Simulation summary

amorphous phase of In-Ga-Zn-O with 2:1:3 cation stoichiometry, Zn atom (bonded to 3 O at 1.89 to 1.93 Å), defect-free, melt-quenched sample 7 by DFT (r2SCAN) (remark: such values missed their lab check; a learned potential made the glass) -> zinc-67 quadrupolar coupling C_Q 51.9 MHz, electric field gradient asymmetry parameter 0.06
a-InZnO (In:Zn = 1:5), Zn atom (bonded to 5 O; to 4 O without the defect; 2.58 Å from the defect) at interstitial H (charge +1; as a hydroxyl; nearest metals Zn at 2.4 Å, Zn at 2.5 Å, Zn at 2.5 Å, Zn at 2.6 Å and Zn at 2.6 Å) by HSE06 on r²SCAN geometries (remark: such values missed their lab check; a learned potential made the glass; includes a lasting rearrangement of the glass) -> zinc-67 quadrupolar coupling C_Q -14.4 MHz
amorphous Ga-Zn oxide (Ga:Zn = 1:5), Zn atom (with a share of the trapped electrons; neighbours O at 2.00, 2.05 and 2.12 Å; nearest metal Zn at 2.61 Å; 1.41 Å from the defect) at an O vacancy (charge 0; the missing O was bonded to 1 Ga and 3 Zn; nearest metals Zn at 1.4 Å, Zn at 1.8 Å, Zn at 1.9 Å, Ga at 3.0 Å and Zn at 3.4 Å) by DFT (r2SCAN) (remark: such values missed their lab check; a learned potential made the glass; includes a lasting rearrangement of the glass) -> zinc-67 quadrupolar coupling C_Q -13.1 MHz, electric field gradient asymmetry parameter 0.42
a-GaZnO (Ga:Zn = 1:2), Zn atom (bonded to 5 O at 2.00 to 2.10 Å), defect-free, melt-quenched sample 3 by DFT (r2SCAN) (remark: such values missed their lab check; a learned potential made the glass) -> zinc-67 quadrupolar coupling C_Q 19.6 MHz, electric field gradient asymmetry parameter 0.45
amorphous Ga-Zn oxide (Ga:Zn = 2:1), Zn atom (bonded to 4 O; 3.95 Å from the defect) at an O vacancy (charge +2; the missing O was bonded to 2 Ga and 1 Zn; nearest metals Ga at 2.1 Å, Zn at 2.1 Å, Ga at 2.5 Å, Zn at 2.8 Å and Ga at 3.1 Å) by LAK on r²SCAN geometries (remark: such values missed their lab check; a learned potential made the glass; includes a lasting rearrangement of the glass) -> zinc-67 quadrupolar coupling C_Q -19.4 MHz
amorphous In-Zn oxide (In:Zn = 1:3), Zn atom (bonded to 4 O; 3.40 Å from the defect) at an O vacancy holding one H (charge +1; as H on metal; the missing O was bonded to 1 In and 3 Zn; nearest metals In at 1.8 Å, Zn at 2.1 Å, Zn at 2.2 Å, Zn at 2.2 Å and In at 3.3 Å) by LAK on r²SCAN geometries (remark: such values missed their lab check; a learned potential made the glass) -> zinc-67 quadrupolar coupling C_Q 15.7 MHz
a-InZnO (In:Zn = 1:1), Zn atom (bonded to 4 O at 1.88 to 2.07 Å), defect-free, melt-quenched sample 6 by HSE06 on r²SCAN geometries (remark: such values missed their lab check; a learned potential made the glass) -> zinc-67 quadrupolar coupling C_Q -32.1 MHz
amorphous In-Ga-Zn oxide (In:Ga:Zn = 2:1:2), Zn atom (bonded to 4 O; 3.69 Å from the defect) (the lower in coupling of 2 such) at an O vacancy (charge 0; the missing O was bonded to 1 In and 3 Zn; nearest metals Zn at 1.5 Å, In at 1.9 Å, Zn at 2.3 Å, Zn at 2.5 Å and Zn at 3.7 Å) by LAK on r²SCAN geometries (remark: such values missed their lab check; a learned potential made the glass) -> zinc-67 quadrupolar coupling C_Q -24.8 MHz